Relaxed structures from a DFT study of Ge on Cd's site in Mg3CdTe4 (P-43m)

They can include metastable forms and reference structures, such as a clean host or a free molecule. Learned potentials proposed many of the starting structures, and made any amorphous part.

A periodic cell (Cd11GeMg36Te48, charge -1, net moment 1 μB), relaxed in r2SCAN+rVV10:
96
Lattice="6.4584 12.9167 6.4584 6.4584 6.4584 -12.9167 -6.4584 12.9167 -6.4584" pbc="T T T"
Te 1.684 21.088 -17.533
Mg 3.239 19.343 -16.088
Mg 3.225 25.81 -16.14
Te 4.804 14.547 -14.548
Te 1.612 17.707 -14.538
Te 4.839 21.004 -14.526
Te 4.786 27.463 -14.547
Cd 6.445 12.917 -12.909
Mg 3.207 16.133 -12.908
Cd -0.01 19.372 -12.93
Cd 6.462 19.363 -12.902
Mg 3.226 22.603 -12.905
Te 4.81 11.283 -11.269
Te 1.622 14.542 -11.27
Te 8.087 14.546 -11.272
Te -1.646 17.731 -11.281
Te 4.819 17.724 -11.276
Te 1.628 21 -11.276
Te 4.825 24.205 -11.28
Te 8.082 27.466 -11.25
Mg 6.373 29.166 -9.792
Mg 3.214 12.911 -9.676
Mg -0.021 16.129 -9.68
Mg 6.454 16.135 -9.668
Mg 9.65 19.344 -9.699
Mg 3.229 19.37 -9.682
Mg 6.459 22.607 -9.683
Mg 3.235 25.854 -9.685
Mg 6.417 9.717 -9.61
Te 4.781 8.074 -8.081
Te 1.624 11.271 -8.085
Te -1.644 14.537 -8.084
Te 4.804 14.548 -8.08
Te 1.632 17.723 -8.105
Te 8.086 17.711 -8.078
Te 4.822 21.009 -8.091
Te 11.118 21.073 -8.144
Te 1.638 24.201 -8.102
Te 8.072 24.218 -8.084
Te 4.83 27.509 -8.124
Te 8.077 11.308 -8.044
Ge -5.746 13.611 -7.144
Cd -0.008 12.912 -6.454
Cd -0.012 19.349 -6.465
Cd 6.483 19.385 -6.459
Cd 6.423 25.86 -6.476
Mg 3.22 9.676 -6.45
Cd 6.474 12.969 -6.413
Mg -3.308 16.074 -6.445
Mg 3.22 16.148 -6.445
Mg 9.797 16.253 -6.375
Mg 3.237 22.618 -6.449
Mg 9.634 22.619 -6.429
Te 11.47 17.928 -5.007
Te -1.657 17.725 -4.85
Te 1.641 20.981 -4.86
Te 1.632 8.084 -4.813
Te -1.641 11.272 -4.819
Te 4.822 11.287 -4.823
Te 1.627 14.547 -4.811
Te 8.129 14.599 -4.817
Te 4.831 17.743 -4.827
Te 8.088 20.998 -4.786
Te 4.817 24.228 -4.824
Mg 9.791 19.287 -3.334
Mg -0.028 22.54 -3.263
Mg 3.212 6.436 -3.22
Mg -0.011 9.67 -3.229
Mg 6.455 9.687 -3.228
Mg 3.227 12.912 -3.222
Mg -0.022 16.154 -3.233
Mg 6.477 16.16 -3.223
Mg 3.228 19.372 -3.23
Mg 6.44 22.607 -3.24
Mg 3.168 25.82 -3.183
Te 8.129 17.755 -1.662
Te 1.696 24.014 -1.72
Te 1.613 4.823 -1.622
Te 4.817 8.084 -1.646
Te 1.628 11.267 -1.636
Te 4.823 14.559 -1.643
Te 1.629 17.739 -1.636
Te 4.843 20.987 -1.64
Mg 3.223 9.67 -0.003
Cd 6.46 12.921 -0.005
Mg 9.677 16.139 -0.016
Mg 3.239 16.159 0.008
Cd 0.002 19.402 -0.005
Cd 6.483 19.353 -0.021
Mg 3.241 22.55 0.014
Te 4.82 11.273 1.618
Te 1.629 14.555 1.626
Te 8.088 14.552 1.624
Te 4.853 17.742 1.631
Mg 3.225 19.356 3.219
Mg 6.44 16.093 3.276

A periodic cell (Cd11GeMg36Te48, charge +1, net moment 1 μB), relaxed in r2SCAN+rVV10:
96
Lattice="6.4584 12.9167 6.4584 6.4584 6.4584 -12.9167 -6.4584 12.9167 -6.4584" pbc="T T T"
Mg 0.04 16.124 -16.123
Te 1.627 17.745 -14.535
Mg 3.206 9.711 -12.877
Cd 0.004 12.922 -12.913
Mg 3.235 16.144 -12.908
Mg -3.224 16.152 -12.911
Cd 0.001 19.378 -12.891
Mg 3.226 22.599 -12.907
Te 4.831 11.295 -11.29
Te 1.635 14.552 -11.278
Te -1.636 17.739 -11.276
Te 4.822 17.745 -11.277
Te 1.636 21.011 -11.274
Te 4.823 24.195 -11.285
Mg 3.208 6.496 -9.664
Mg 0.004 9.694 -9.683
Mg 6.418 9.71 -9.666
Mg 3.229 12.922 -9.682
Mg -3.206 12.955 -9.709
Mg 6.453 16.143 -9.692
Mg 0.006 16.153 -9.687
Mg 3.223 19.372 -9.684
Mg 6.445 22.599 -9.688
Mg 3.227 25.821 -9.691
Te 4.829 8.086 -8.082
Te 1.642 11.28 -8.096
Te 8.103 11.269 -8.105
Te -1.623 14.545 -8.088
Te 4.825 14.555 -8.094
Te 1.631 17.743 -8.083
Te 8.079 17.746 -8.086
Te 4.816 21.009 -8.095
Te 1.635 24.197 -8.098
Te 8.096 24.187 -8.102
Te 4.814 27.474 -8.106
Cd 0.005 6.463 -6.455
Mg 3.231 9.694 -6.453
Cd 0.027 12.919 -6.459
Cd 6.458 12.918 -6.467
Mg 3.229 16.145 -6.459
Mg 9.665 16.125 -6.497
Mg -3.207 16.168 -6.498
Cd -0.008 19.376 -6.46
Cd 6.434 19.375 -6.46
Mg 3.223 22.601 -6.467
Mg -3.205 9.666 -6.419
Te -4.851 14.524 -4.851
Te 11.311 17.769 -4.851
Te 1.639 8.094 -4.823
Te -1.618 11.288 -4.832
Te 4.834 11.284 -4.827
Te 1.643 14.553 -4.822
Te 8.106 14.558 -4.821
Te -1.645 17.728 -4.815
Te 4.82 17.739 -4.824
Te 1.637 21.016 -4.811
Te 8.081 21.002 -4.829
Te 4.81 24.193 -4.819
Mg 0.039 3.252 -3.251
Mg -0.039 22.584 -3.253
Mg -3.223 6.462 -3.224
Mg 3.235 6.463 -3.229
Mg 0.008 9.686 -3.225
Mg 6.457 9.686 -3.23
Mg -3.206 12.873 -3.206
Mg 3.233 12.913 -3.235
Mg 0.009 16.141 -3.233
Mg 6.449 16.142 -3.236
Mg 3.225 19.362 -3.231
Te 1.627 4.837 -1.627
Te -1.639 8.102 -1.639
Te 4.822 8.097 -1.634
Te 1.639 11.286 -1.636
Te -1.644 14.559 -1.645
Te 4.822 14.551 -1.643
Te 1.632 17.736 -1.636
Te 8.097 17.733 -1.648
Te -1.63 21.001 -1.631
Te 4.811 21.015 -1.645
Te 1.609 24.225 -1.608
Ge 0.001 -0.001 -0.002
Cd 0.001 6.487 0.001
Mg 3.225 9.685 -0.005
Cd -0.001 12.908 -0.001
Cd 6.458 12.917 -0.026
Mg 3.229 16.141 -0.013
Cd -0.002 19.355 -0.002
Te 1.641 8.101 1.641
Te 4.831 11.29 1.62
Te 8.087 14.544 1.622
Te 1.642 14.559 1.642
Te 4.817 17.729 1.639
Te 1.629 20.997 1.628
Mg 3.225 6.461 3.224
Mg 3.205 12.875 3.205
Te 4.847 14.527 4.848

A periodic cell (Cd5GeMg18Te24, charge +2), relaxed in HSE06:
48
Lattice="6.4584 -6.4584 6.4584 6.4584 -6.4584 -6.4584 6.4584 12.9167 0" pbc="T T T"
Ge 12.914 6.456 -6.446
Te 7.983 -4.938 -4.929
Te 11.384 4.941 -4.928
Te 11.262 -1.676 -4.834
Te 8.111 1.678 -4.832
Mg 9.688 0.001 -3.271
Mg 9.716 -6.532 -3.218
Mg 6.39 -3.196 -3.223
Mg 12.981 3.2 -3.225
Mg 9.655 6.535 -3.218
Te 11.239 -4.818 -1.674
Te 8.11 -1.667 -1.693
Te 11.266 1.668 -1.691
Te 8.134 4.817 -1.678
Te 4.803 -4.797 -1.626
Te 14.505 -1.615 -1.612
Te 4.866 1.613 -1.611
Te 14.569 4.8 -1.627
Te 1.527 -1.525 -1.509
Te 17.844 1.525 -1.503
Mg 16.115 -3.243 -0.081
Mg 3.255 3.243 -0.08
Cd 6.457 -6.458 -0.007
Cd 12.895 -6.387 0
Mg 9.695 -3.211 -0.008
Cd 6.516 -0.045 -0.005
Cd 12.86 0.044 -0.003
Mg 9.676 3.213 -0.01
Cd 6.48 6.385 -0.003
Mg 9.672 -9.657 0.091
Mg 9.698 9.661 0.088
Te 8.088 -4.823 1.615
Te 11.272 -1.619 1.631
Te 8.099 1.622 1.631
Te 11.282 4.826 1.614
Te 11.258 -8.041 1.661
Te 4.856 -1.672 1.659
Te 14.514 1.676 1.66
Te 8.113 8.044 1.658
Mg 9.695 -6.364 3.237
Mg 6.544 -3.22 3.238
Mg 12.909 -3.213 3.215
Mg 9.684 0 3.234
Mg 6.46 3.213 3.214
Mg 12.822 3.221 3.237
Mg 9.674 6.365 3.237
Te 8.069 -1.605 4.859
Te 11.299 1.604 4.86

A periodic cell (Cd5GeMg18Te24, charge +1, net moment 1 μB), relaxed in HSE06:
48
Lattice="6.4584 -6.4584 6.4584 6.4584 -6.4584 -6.4584 6.4584 12.9167 0" pbc="T T T"
Ge 6.464 -6.448 -6.451
Te 8.055 -4.86 -4.856
Te 11.332 4.881 -4.858
Te 11.284 -1.64 -4.815
Te 8.105 1.657 -4.814
Mg 9.712 -6.484 -3.213
Mg 6.43 -3.202 -3.216
Mg 9.696 0.01 -3.231
Mg 12.958 3.222 -3.218
Mg 9.677 6.506 -3.215
Te 11.327 -11.312 -1.58
Te 8.105 -8.091 -1.623
Te 4.824 -4.806 -1.622
Te 11.271 -4.814 -1.641
Te 1.599 -1.586 -1.581
Te 8.102 -1.641 -1.649
Te 14.543 -1.617 -1.613
Te 4.846 1.634 -1.613
Te 11.289 1.66 -1.648
Te 8.12 4.829 -1.646
Mg 9.681 -9.662 0.05
Cd 6.464 -6.45 0.006
Cd 12.916 -6.419 0.008
Mg 3.246 -3.234 0.049
Mg 9.696 -3.214 0.006
Mg 16.137 -3.234 -0.024
Cd 6.492 -0.006 0.007
Cd 12.898 0.022 0.007
Mg 9.691 3.23 0.005
Mg 3.252 3.25 -0.024
Cd 6.476 6.431 0.004
Te 8.095 -4.818 1.634
Te 11.283 -1.619 1.642
Te 8.103 1.638 1.642
Te 11.29 4.837 1.633
Te 8.108 8.08 1.648
Te 11.278 -8.062 1.65
Te 4.847 -1.64 1.652
Te 14.54 1.66 1.652
Mg 9.702 -6.404 3.237
Mg 6.509 -3.211 3.237
Mg 12.918 -3.214 3.232
Mg 9.692 0.009 3.24
Mg 6.468 3.231 3.235
Mg 12.874 3.229 3.237
Mg 9.683 6.423 3.236
Te 8.09 -1.613 4.85
Te 11.298 1.628 4.851

A periodic cell (Cd5GeMg18Te24), relaxed in HSE06:
48
Lattice="6.4584 -6.4584 6.4584 6.4584 -6.4584 -6.4584 6.4584 12.9167 0" pbc="T T T"
Ge 6.475 -6.435 -6.447
Te 8.143 -4.768 -4.767
Te 11.308 -1.606 -4.803
Te 8.096 1.629 -4.798
Te 11.261 4.804 -4.788
Mg 9.712 -6.446 -3.201
Mg 6.463 -3.201 -3.205
Mg 12.919 -3.218 -3.209
Mg 9.699 0.005 -3.207
Mg 6.458 3.231 -3.222
Mg 12.929 3.225 -3.217
Mg 9.683 6.469 -3.215
Te 8.092 -8.079 -1.631
Te 4.835 -4.818 -1.632
Te 11.301 -4.816 -1.606
Te 8.096 -1.617 -1.611
Te 14.567 -1.637 -1.621
Te 11.295 1.64 -1.618
Te 4.818 1.653 -1.623
Te 8.096 4.825 -1.631
Mg 9.678 -9.674 0.002
Cd 6.461 -6.45 0.007
Cd 12.936 -6.461 0.018
Mg 3.247 -3.222 -0.001
Mg 9.687 -3.226 0.009
Mg 16.143 -3.242 0.016
Cd 6.462 0.03 0.014
Cd 12.922 -0.01 0.009
Mg 9.692 3.237 0.003
Mg 3.254 3.264 0.022
Cd 6.472 6.473 -0.005
Te 11.286 -8.093 1.633
Te 8.098 -4.82 1.643
Te 4.827 -1.616 1.637
Te 11.282 -1.636 1.645
Te 14.555 1.636 1.636
Te 11.281 4.834 1.637
Te 8.101 8.108 1.628
Te 8.097 1.657 1.651
Mg 9.705 -6.449 3.225
Mg 6.469 -3.205 3.219
Mg 9.685 0.004 3.23
Mg 12.905 3.219 3.218
Mg 9.676 6.461 3.224
Te 8.12 -8.121 4.784
Te 4.799 -4.78 4.784
Te 8.105 -1.63 4.832
Te 11.278 1.636 4.828

A periodic cell (Cd5GeMg18Te24, charge -1, net moment 1 μB), relaxed in HSE06:
48
Lattice="6.4584 -6.4584 6.4584 6.4584 -6.4584 -6.4584 6.4584 12.9167 0" pbc="T T T"
Te 11.476 5.014 -4.996
Te 11.272 -1.654 -4.844
Te 8.138 1.67 -4.788
Te 8.163 -4.741 -4.554
Mg 12.819 3.318 -3.308
Mg 9.785 6.357 -3.306
Mg 12.87 -3.24 -3.209
Mg 9.7 -0.02 -3.222
Mg 6.453 3.226 -3.209
Mg 9.7 -6.516 -3.123
Mg 6.393 -3.193 -3.129
Te 17.563 1.679 -1.683
Te 8.128 11.103 -1.695
Te 11.291 -4.84 -1.563
Te 14.533 -1.697 -1.604
Te 8.082 -1.599 -1.582
Te 4.808 1.638 -1.612
Te 11.286 1.642 -1.644
Te 8.116 4.819 -1.646
Te 14.506 4.776 -1.589
Te 11.238 8.056 -1.594
Mg 9.663 -3.234 0.03
Cd 6.428 0.016 0.043
Cd 12.923 -0.001 -0.021
Mg 3.14 3.15 0.04
Mg 9.676 3.209 0.003
Cd 6.456 6.442 -0.019
Cd 12.898 6.445 0.012
Cd 12.951 -6.443 0.071
Mg 16.248 -3.132 0.108
Mg 16.107 3.231 0.078
Mg 9.672 9.641 0.064
Te 11.274 -1.629 1.649
Te 11.268 -8.06 1.676
Te 8.062 -4.833 1.652
Te 4.821 -1.646 1.668
Te 8.081 1.641 1.668
Te 14.538 1.573 1.669
Te 11.255 4.803 1.655
Te 8.028 8.072 1.663
Mg 12.864 3.149 3.227
Mg 9.608 6.415 3.233
Mg 9.611 -6.464 3.308
Mg 6.427 -3.284 3.302
Mg 9.655 -0.023 3.26
Te 8.063 -1.646 4.861
Te 11.226 1.612 4.859
Ge 7.115 -5.798 5.859

A periodic cell (Cd5GeMg18Te24, charge -2), relaxed in HSE06:
48
Lattice="6.4584 -6.4584 6.4584 6.4584 -6.4584 -6.4584 6.4584 12.9167 0" pbc="T T T"
Ge 13.483 5.874 -5.739
Te 11.257 -1.59 -4.807
Te 8.143 -4.551 -4.708
Te 11.001 4.722 -4.704
Mg 9.242 -6.815 -3.586
Mg 13.3 3.685 -3.598
Mg 12.817 -3.283 -3.215
Mg 9.73 0.123 -3.208
Mg 9.644 6.52 -3.16
Mg 6.412 -3.145 -3.14
Te 11.127 -4.969 -1.797
Te 11.425 1.799 -1.789
Te 14.485 -1.657 -1.682
Te 4.805 -4.787 -1.558
Te 8.131 -1.547 -1.624
Te 4.806 1.664 -1.636
Te 8.041 4.82 -1.625
Te 8.125 -8.12 -1.399
Cd 12.806 -6.439 -0.098
Mg 9.715 -3.28 -0.099
Cd 12.861 0.069 -0.107
Mg 9.759 3.228 -0.093
Mg 16.049 -3.244 -0.028
Cd 6.486 0.057 0.008
Mg 16.257 3.088 -0.005
Mg 3.211 3.303 -0.019
Cd 6.432 6.464 0.011
Cd 6.438 -6.417 0.07
Mg 3.15 -3.129 0.112
Te 11.278 -8.085 1.626
Te 14.468 -4.864 1.6
Te 8.105 -4.757 1.648
Te 4.932 -1.636 1.632
Te 11.267 -1.626 1.561
Te 14.514 1.603 1.623
Te 8.117 1.712 1.613
Te 11.235 4.832 1.649
Te 8.13 7.999 1.633
Mg 9.674 -6.452 3.199
Mg 12.892 -3.209 3.186
Mg 9.674 0.005 3.174
Mg 12.904 3.23 3.194
Mg 6.378 -3.306 3.323
Mg 9.742 6.507 3.336
Te 14.631 4.731 4.708
Te 8.077 -1.601 4.779
Te 11.254 1.636 4.813
Te 11.411 7.946 4.94

A periodic cell (Cd5GeMg18Te24, charge +2), relaxed in DD-RSH-CAM:
48
Lattice="6.4584 -6.4584 6.4584 6.4584 -6.4584 -6.4584 6.4584 12.9167 0" pbc="T T T"
Ge 6.456 -6.456 -6.443
Te 7.972 -4.948 -4.938
Te 11.398 4.949 -4.939
Te 11.257 -1.682 -4.833
Te 8.114 1.683 -4.831
Mg 9.688 0.002 -3.271
Mg 9.718 -6.537 -3.218
Mg 6.383 -3.197 -3.222
Mg 12.988 3.199 -3.223
Mg 9.654 6.54 -3.219
Te 11.234 -4.814 -1.68
Te 8.11 -1.674 -1.698
Te 11.265 1.675 -1.696
Te 8.138 4.814 -1.682
Te 4.796 -4.793 -1.625
Te 14.506 -1.62 -1.618
Te 4.865 1.619 -1.616
Te 14.576 4.794 -1.626
Te 1.513 -1.514 -1.495
Te 17.855 1.513 -1.494
Mg 16.115 -3.243 -0.084
Mg 3.255 3.243 -0.083
Cd 6.458 -6.458 -0.007
Cd 12.896 -6.386 -0.002
Mg 9.694 -3.212 -0.01
Cd 6.518 -0.044 -0.005
Cd 12.857 0.041 -0.004
Mg 9.677 3.213 -0.011
Cd 6.479 6.384 -0.004
Mg 9.672 -9.658 0.096
Mg 9.699 9.66 0.095
Te 8.09 -4.821 1.616
Te 11.265 -1.623 1.634
Te 8.105 1.626 1.634
Te 11.279 4.824 1.615
Te 11.252 -8.042 1.666
Te 4.857 -1.679 1.664
Te 14.513 1.682 1.665
Te 8.119 8.045 1.664
Mg 9.694 -6.358 3.238
Mg 6.549 -3.222 3.24
Mg 12.909 -3.211 3.211
Mg 9.684 0.001 3.234
Mg 6.459 3.211 3.211
Mg 12.817 3.222 3.239
Mg 9.674 6.36 3.236
Te 8.074 -1.609 4.856
Te 11.297 1.607 4.858

A periodic cell (Cd5GeMg18Te24, charge +1, net moment 1 μB), relaxed in DD-RSH-CAM:
48
Lattice="6.4584 -6.4584 6.4584 6.4584 -6.4584 -6.4584 6.4584 12.9167 0" pbc="T T T"
Ge 6.464 -6.448 -6.451
Te 8.051 -4.864 -4.86
Te 11.337 4.885 -4.862
Te 11.279 -1.645 -4.813
Te 8.11 1.663 -4.812
Mg 9.71 -6.484 -3.215
Mg 6.43 -3.205 -3.218
Mg 9.696 0.01 -3.232
Mg 12.958 3.225 -3.22
Mg 9.679 6.505 -3.217
Te 8.106 -1.647 -1.654
Te 11.286 1.665 -1.653
Te 8.124 4.826 -1.651
Te 11.33 -11.316 -1.575
Te 8.111 -8.096 -1.627
Te 4.818 -4.801 -1.626
Te 11.267 -4.81 -1.646
Te 1.596 -1.582 -1.577
Te 14.547 -1.622 -1.616
Te 4.842 1.639 -1.616
Mg 9.683 -9.664 0.05
Cd 6.464 -6.45 0.006
Cd 12.917 -6.42 0.008
Mg 3.244 -3.232 0.048
Mg 9.696 -3.214 0.006
Mg 16.14 -3.231 -0.023
Cd 6.492 -0.007 0.007
Cd 12.898 0.022 0.007
Mg 3.25 3.248 -0.023
Mg 9.692 3.231 0.005
Cd 6.476 6.431 0.004
Te 8.098 -4.815 1.639
Te 11.279 -1.624 1.646
Te 8.107 1.643 1.646
Te 11.286 4.833 1.638
Te 11.273 -8.067 1.655
Te 4.842 -1.646 1.657
Te 14.544 1.666 1.657
Te 8.114 8.085 1.653
Mg 9.701 -6.404 3.239
Mg 6.508 -3.213 3.239
Mg 12.918 -3.214 3.232
Mg 9.692 0.009 3.24
Mg 6.468 3.231 3.234
Mg 12.875 3.231 3.24
Mg 9.685 6.424 3.238
Te 8.095 -1.618 4.846
Te 11.294 1.632 4.848

A periodic cell (Cd5GeMg18Te24), relaxed in DD-RSH-CAM:
48
Lattice="6.4584 -6.4584 6.4584 6.4584 -6.4584 -6.4584 6.4584 12.9167 0" pbc="T T T"
Ge 6.475 -6.436 -6.447
Te 8.146 -4.763 -4.76
Te 11.302 -1.609 -4.799
Te 8.102 1.632 -4.793
Te 11.258 4.799 -4.781
Mg 9.712 -6.446 -3.202
Mg 6.461 -3.202 -3.205
Mg 12.918 -3.218 -3.21
Mg 9.699 0.006 -3.204
Mg 6.457 3.231 -3.222
Mg 12.931 3.226 -3.216
Mg 9.683 6.47 -3.216
Te 8.098 -8.081 -1.634
Te 4.83 -4.817 -1.635
Te 11.296 -4.813 -1.612
Te 8.099 -1.623 -1.616
Te 14.572 -1.64 -1.627
Te 11.292 1.647 -1.622
Te 4.813 1.655 -1.629
Te 8.101 4.822 -1.637
Mg 9.678 -9.674 0.002
Cd 6.461 -6.45 0.008
Cd 12.937 -6.461 0.017
Mg 3.247 -3.222 -0.001
Mg 9.687 -3.227 0.009
Mg 16.143 -3.241 0.017
Cd 6.463 0.031 0.012
Cd 12.922 -0.01 0.008
Mg 9.692 3.238 0.004
Mg 3.254 3.263 0.023
Cd 6.472 6.472 -0.006
Te 11.284 -8.098 1.637
Te 8.101 -4.816 1.649
Te 4.824 -1.621 1.639
Te 11.275 -1.639 1.649
Te 14.558 1.64 1.639
Te 11.277 4.829 1.644
Te 8.104 8.112 1.631
Te 8.104 1.66 1.656
Mg 9.706 -6.45 3.224
Mg 6.467 -3.206 3.22
Mg 9.685 0.004 3.232
Mg 12.907 3.22 3.219
Mg 9.676 6.462 3.223
Te 8.125 -8.123 4.78
Te 4.794 -4.778 4.781
Te 8.108 -1.637 4.827
Te 11.275 1.643 4.824

A periodic cell (Cd5GeMg18Te24, charge -1, net moment 1 μB), relaxed in DD-RSH-CAM:
48
Lattice="6.4584 -6.4584 6.4584 6.4584 -6.4584 -6.4584 6.4584 12.9167 0" pbc="T T T"
Te 11.448 4.986 -4.967
Te 11.266 -1.655 -4.838
Te 8.133 1.665 -4.787
Te 8.167 -4.738 -4.564
Mg 12.821 3.311 -3.3
Mg 9.777 6.361 -3.3
Mg 12.872 -3.239 -3.209
Mg 9.698 -0.017 -3.219
Mg 6.454 3.225 -3.209
Mg 9.698 -6.511 -3.128
Mg 6.399 -3.198 -3.132
Te 17.568 1.68 -1.688
Te 8.132 11.112 -1.699
Te 11.291 -4.837 -1.568
Te 14.537 -1.699 -1.604
Te 8.086 -1.604 -1.584
Te 4.808 1.642 -1.616
Te 11.28 1.644 -1.641
Te 8.111 4.817 -1.644
Te 14.513 4.777 -1.595
Te 11.237 8.061 -1.599
Mg 9.664 -3.238 0.028
Cd 6.429 0.015 0.041
Cd 12.919 -0.006 -0.017
Mg 3.145 3.155 0.039
Mg 9.674 3.212 0.004
Cd 6.453 6.444 -0.016
Cd 12.9 6.446 0.012
Cd 12.949 -6.448 0.068
Mg 16.24 -3.139 0.111
Mg 16.109 3.229 0.074
Mg 9.671 9.646 0.061
Te 11.267 -8.069 1.678
Te 8.068 -4.829 1.658
Te 4.816 -1.646 1.672
Te 11.267 -1.637 1.654
Te 8.082 1.643 1.67
Te 14.541 1.578 1.67
Te 11.254 4.8 1.658
Te 8.035 8.078 1.664
Mg 12.867 3.153 3.229
Mg 9.611 6.416 3.233
Mg 9.619 -6.463 3.302
Mg 6.427 -3.281 3.299
Mg 9.656 -0.022 3.26
Te 8.068 -1.648 4.857
Te 11.223 1.618 4.856
Ge 7.129 -5.784 5.842

A periodic cell (Cd5GeMg18Te24, charge -2), relaxed in DD-RSH-CAM:
48
Lattice="6.4584 -6.4584 6.4584 6.4584 -6.4584 -6.4584 6.4584 12.9167 0" pbc="T T T"
Ge 13.473 5.883 -5.745
Te 11.254 -1.594 -4.806
Te 8.145 -4.552 -4.706
Te 11.001 4.721 -4.703
Mg 9.242 -6.813 -3.585
Mg 13.297 3.685 -3.597
Mg 12.818 -3.281 -3.218
Mg 9.729 0.121 -3.21
Mg 9.644 6.519 -3.163
Mg 6.413 -3.147 -3.143
Te 11.129 -4.96 -1.796
Te 11.416 1.797 -1.788
Te 14.488 -1.663 -1.684
Te 4.803 -4.785 -1.565
Te 8.133 -1.549 -1.628
Te 4.802 1.669 -1.64
Te 8.043 4.817 -1.629
Te 8.132 -8.125 -1.405
Cd 12.809 -6.442 -0.097
Mg 9.713 -3.279 -0.098
Cd 12.864 0.068 -0.106
Mg 9.758 3.23 -0.091
Mg 16.052 -3.241 -0.027
Cd 6.484 0.056 0.008
Mg 16.257 3.088 -0.002
Mg 3.208 3.301 -0.018
Cd 6.433 6.466 0.012
Cd 6.439 -6.419 0.067
Mg 3.153 -3.133 0.109
Te 11.274 -8.088 1.632
Te 14.472 -4.858 1.602
Te 4.927 -1.643 1.637
Te 11.264 -1.63 1.565
Te 14.517 1.608 1.628
Te 8.12 1.714 1.615
Te 8.136 8.005 1.638
Te 8.109 -4.755 1.651
Te 11.233 4.828 1.652
Mg 9.673 -6.452 3.201
Mg 12.892 -3.208 3.186
Mg 9.674 0.006 3.174
Mg 12.905 3.232 3.197
Mg 6.381 -3.307 3.323
Mg 9.741 6.504 3.335
Te 14.634 4.729 4.709
Te 8.083 -1.605 4.775
Te 11.25 1.64 4.809
Te 11.404 7.951 4.934
